We ran r²SCAN on Ti3V2Zn (space group P4/mmm) and found that its reflectivity at 450 nm is 49 %, its reflectivity at 550 nm is 48 %, its reflectivity at 633 nm is 51 % and its reflectivity at 650 nm is 52 %. We ran r²SCAN on Ni5CuTe8 (space group No. 216) and found that its reflectivity at 450 nm is 49 %, its reflectivity at 550 nm is 56 %, its reflectivity at 633 nm is 56 % and its reflectivity at 650 nm is 56 %. When ZnLa (space group No. 51) is calculated with r²SCAN, the reflectivity at 450 nm is 65 %, the reflectivity at 550 nm is 60 %, the reflectivity at 633 nm is 61 % and the reflectivity at 650 nm is 62 %. We ran r²SCAN on Pt2RhB (space group No. 8) and found that its reflectivity at 450 nm is 56 %, its reflectivity at 550 nm is 61 %, its reflectivity at 633 nm is 65 % and its reflectivity at 650 nm is 66 %. We ran r²SCAN on Ti3BBi (space group No. 63) and found that its reflectivity at 450 nm is 45 %, its reflectivity at 550 nm is 50 %, its reflectivity at 633 nm is 49 % and its reflectivity at 650 nm is 49 %. We ran r²SCAN on Sn2Pd5La (space group No. 71) and found that its reflectivity at 450 nm is 49 %, its reflectivity at 550 nm is 57 %, its reflectivity at 633 nm is 59 % and its reflectivity at 650 nm is 59 %. When Zn2Cu15Sr2 (space group No. 166) is calculated with r²SCAN, the reflectivity at 450 nm is 59 %, the reflectivity at 550 nm is 63 %, the reflectivity at 633 nm is 74 % and the reflectivity at 650 nm is 76 %. When SnAuPd3 (space group No. 63) is calculated with r²SCAN, the reflectivity at 450 nm is 50 %, the reflectivity at 550 nm is 56 %, the reflectivity at 633 nm is 61 % and the reflectivity at 650 nm is 62 %. When Rh3NiSc4 (space group No. 123) is calculated with r²SCAN, the reflectivity at 450 nm is 30 %, the reflectivity at 550 nm is 41 %, the reflectivity at 633 nm is 56 % and the reflectivity at 650 nm is 57 %. When Al4ZnNi5 (space group No. 123) is calculated with r²SCAN, the reflectivity at 450 nm is 43 %, the reflectivity at 550 nm is 38 %, the reflectivity at 633 nm is 45 % and the reflectivity at 650 nm is 48 %. We ran r²SCAN on BiAuPd5 (space group No. 123) and found that its reflectivity at 450 nm is 57 %, its reflectivity at 550 nm is 58 %, its reflectivity at 633 nm is 63 % and its reflectivity at 650 nm is 64 %. When La2AgZn3Al4 (space group P-4m2) is calculated with r²SCAN, the reflectivity at 450 nm is 55 %, the reflectivity at 550 nm is 57 %, the reflectivity at 633 nm is 58 % and the reflectivity at 650 nm is 58 %.